crystal, space group, functional, result
In2Al, I4/mcm, r2SCAN, field gradient Vzz (In) -3.59 ×10²¹ V/m²; field gradient's asymmetry (In) 0.17; quadrupole coupling size (In) 66.9 MHz; highest NQR line (In) 11.1 MHz; field gradient Vzz (Al) -0.72 ×10²¹ V/m²; field gradient's asymmetry (Al) 0.00
K3La2PrO6, #12, r2SCAN, field gradient Vzz (La) 17.7 ×10²¹ V/m²; field gradient's asymmetry (La) 0.00; quadrupole coupling size (La) 88.4 MHz; highest NQR line (La) 18.9 MHz
FeNi, #51, r2SCAN, field gradient Vzz (Fe) -3.63 ×10²¹ V/m²; field gradient's asymmetry (Fe) 0.32; field gradient Vzz (Ni) 0.80 ×10²¹ V/m²; field gradient's asymmetry (Ni) 0.30; quadrupole coupling size (Ni) 3.15 MHz; highest NQR line (Ni) 1.60 MHz
Sr3Pd2Cu, #62, r2SCAN, field gradient Vzz (Cu) 5.51 ×10²¹ V/m²; field gradient's asymmetry (Cu) 0.05; quadrupole coupling size (Cu) 29.3 MHz; highest NQR line (Cu) 14.7 MHz
β-quartz-type AlPO4, -, r2SCAN, field gradient Vzz (O) 10.9 ×10²¹ V/m²; field gradient's asymmetry (O) 0.05; quadrupole coupling size (O) 6.73 MHz; highest NQR line (O) 2.02 MHz
LaIrAl4, #51, r2SCAN, field gradient Vzz (La) 7.90 ×10²¹ V/m²; field gradient's asymmetry (La) 0.78; quadrupole coupling size (La) 39.3 MHz; highest NQR line (La) 7.89 MHz
Y2Au3Si2, #12, r2SCAN, field gradient Vzz (Y) -1.37 ×10²¹ V/m²; field gradient's asymmetry (Y) 0.63; field gradient Vzz (Si) -3.59 ×10²¹ V/m²; field gradient's asymmetry (Si) 0.63
ThMoTe2O9, #15, r2SCAN, field gradient Vzz (Th) 23.1 ×10²¹ V/m²; field gradient's asymmetry (Th) 0.80; quadrupole coupling size (Th) 1736 MHz; highest NQR line (Th) 474 MHz; field gradient Vzz (Mo) 7.01 ×10²¹ V/m²; field gradient's asymmetry (Mo) 0.26
ScZrCo4, #216, r2SCAN, field gradient Vzz (Sc) 0.00 ×10²¹ V/m²; field gradient Vzz (Zr) 0.00 ×10²¹ V/m²; field gradient Vzz (Co) -4.91 ×10²¹ V/m²; field gradient's asymmetry (Co) 0.00; quadrupole coupling size (Co) 49.9 MHz; highest NQR line (Co) 10.7 MHz
DyZnAl, #194, r2SCAN, field gradient Vzz (Zn) 6.02 ×10²¹ V/m²; field gradient's asymmetry (Zn) 0.00; quadrupole coupling size (Zn) 17.8 MHz; highest NQR line (Zn) 5.33 MHz; field gradient Vzz (Al) 2.27 ×10²¹ V/m²; field gradient's asymmetry (Al) 0.00
NiBi2, #62, r2SCAN+rVV10, field gradient Vzz (Ni) -1.26 ×10²¹ V/m²; field gradient's asymmetry (Ni) 0.35; quadrupole coupling size (Ni) 4.92 MHz; highest NQR line (Ni) 2.51 MHz
K7O2ICl2, #139, r2SCAN+rVV10, field gradient Vzz (O) 0.74 ×10²¹ V/m²; field gradient's asymmetry (O) 0.00; quadrupole coupling size (O) 0.457 MHz; highest NQR line (O) 0.137 MHz; field gradient Vzz (I) -0.82 ×10²¹ V/m²; field gradient's asymmetry (I) 0.00
C22H30CdCl2N10O6S2, #2, r2SCAN+rVV10, field gradient Vzz (Cd) 2.21 ×10²¹ V/m²; field gradient's asymmetry (Cd) 0.75; field gradient Vzz (S) 20.9 ×10²¹ V/m²; field gradient's asymmetry (S) 0.18; quadrupole coupling size (S) 35.1 MHz; highest NQR line (S) 17.6 MHz
PdInTeO6, #102, r2SCAN, field gradient Vzz (In) 5.22 ×10²¹ V/m²; field gradient's asymmetry (In) 0.40; quadrupole coupling size (In) 97.4 MHz; highest NQR line (In) 16.0 MHz; field gradient Vzz (Te) -2.91 ×10²¹ V/m²; field gradient's asymmetry (Te) 0.33
Cs5TlBr6, #12, r2SCAN+rVV10, field gradient Vzz (Tl) 0.43 ×10²¹ V/m²; field gradient's asymmetry (Tl) 0.52
Zr3RhPt2Al3, #189, r2SCAN, field gradient Vzz (Zr) 3.78 ×10²¹ V/m²; field gradient's asymmetry (Zr) 0.54; quadrupole coupling size (Zr) 16.1 MHz; highest NQR line (Zr) 4.60 MHz; field gradient Vzz (Rh) 5.72 ×10²¹ V/m²; field gradient's asymmetry (Rh) 0.00